First-principles data

C on O's site with added H near the interface of amorphous SiO2 on amorphous InGaZnO4 (model 2), 6.6 Å into the amorphous InGaZnO4 from interface 1 | DFT-r2SCAN (remark: one site in one model; one charge is only metastable; the glass itself may hold the carrier; a nearby site is lower; a lower state of another sort isn't counted; includes a wider rearrangement of the stack; its depth differs with its charge; the same calculation in HSE06 missed its lab check) | +3/+2 trap level above the valence band edge of amorphous InGaZnO4: -0.97 eV
Si on Ga's site near the interface of amorphous Al2O3 on amorphous InGaZnO4, 0.3 Å into the amorphous InGaZnO4 from interface 2, at a site bonded to 5 O | DFT-HSE06 (remark: one site in one model; a metastable level; involves a charge at which the stack's own anions bond to each other; not converged with the cell's size; an unsure charge correction; this method missed its lab check) | +3/+2 trap level above the valence band edge of amorphous InGaZnO4: 1.42 eV | conduction band minimum of amorphous InGaZnO4 minus the (+3/+2) charge transition level: 1.20 eV | +3/+2 trap level above the valence band edge of amorphous Al2O3: 1.29 eV | conduction band minimum of amorphous Al2O3 minus the (+3/+2) charge transition level: 4.14 eV
V_O + Cl near the interface of a-HfO2 on a-InGaZnO4, 5.7 Å into the amorphous HfO2 from interface 1 | DFT-r2SCAN (remark: one site in one model; a metastable level in HSE06; the defect moves or rebonds away from this site; includes a wider rearrangement of the stack; the same calculation in HSE06 missed its lab check) | +2/+1 trap level above the valence band edge of amorphous InGaZnO4: 0.50 eV